Simulation summary

Crystal	Symmetry	Theory	Result
PbFeO(BO3)	Pnma, orthorhombic	r²SCAN+U shifted to the HSE06 gap	refractive index at 589 nm (along a) 2.08; refractive index at 589 nm (along b) 2.25; refractive index at 589 nm (along c) 2.21
NiCu4ZnAl2	P4/mmm	DFT (r2SCAN)	bulk modulus 151 GPa
Eu4Ir	I41/amd	DFT (r2SCAN)	interband ε2 (0.5 eV) 52; interband ε2 (0.75 eV) 42; interband ε2 (1 eV) 26; interband ε2 (1.25 eV) 20; interband ε2 (1.5 eV) 19; interband ε2 (2 eV) 11
MoCrAl	I4mm	DFT (r2SCAN)	largest spin moment within a sphere 1.79 μB
K2Cr2SnO6	C2/m, monoclinic	hybrid DFT (HSE06)	sizes of the largest moments within atomic spheres (Cr) 2.51 μB
Rb2TmInI6	R-3, rhombohedral	r²SCAN+rVV10	hole mass (in the ab plane) 1.4 m_e; hole mass (along c) 1.3 m_e
AlSbO3	P212121, orthorhombic	r²SCAN+rVV10	field gradient Vzz (Al) -1.85 ×10²¹ V/m²; field gradient's asymmetry (Al) 0.18; quadrupole coupling size (Al) 6.56 MHz; highest NQR line (Al) 1.96 MHz; field gradient Vzz (Sb) -43.4 ×10²¹ V/m²; field gradient's asymmetry (Sb) 0.56
Co7(HPO4)4(PO4)2	P-1, triclinic	r²SCAN+U	energy of formation -1.96 eV/atom
Mg14NiAlO16	P4/mmm, tetragonal	hybrid DFT (HSE06)	calculated band gap 1.80 eV
CaPd2GeSi	I4mm, tetragonal	hybrid DFT (HSE06)	calculated band gap 0.00 eV
CsTlSb	P-1, triclinic	r²SCAN+rVV10	states at the Fermi level 0.023 per eV per atom
PdAu6Zn2	C2/m	DFT (r2SCAN)	reflectance (450 nm) 51 %; reflectance (550 nm) 68 %; reflectance (633 nm) 78 %; reflectance (650 nm) 79 %
Co2NpBr8	C2/m, monoclinic	hybrid DFT (HSE06)	sizes of the largest moments within atomic spheres (Np) 3.00 μB; sizes of the largest moments within atomic spheres (Co) 2.57 μB
Sr2ZrRh4Sb3	P-4m2, tetragonal	DFT (r2SCAN)	mean Bader basin volume (Sr) 18.4 Å³; mean Bader basin volume (Zr) 16.2 Å³; mean Bader basin volume (Rh) 23.0 Å³; mean Bader basin volume (Sb) 24.5 Å³
Ca2Pt4AuGa3	P-4m2, tetragonal	DFT (r2SCAN)	states at Fermi level with spin-orbit coupling 0.38 per eV per atom
C-type gallium metaphosphate	-	DFT (r2SCAN)	mean Bader charge (Ga) 2.18 e; mean Bader charge (P) 3.91 e; mean Bader charge (O) -1.55 e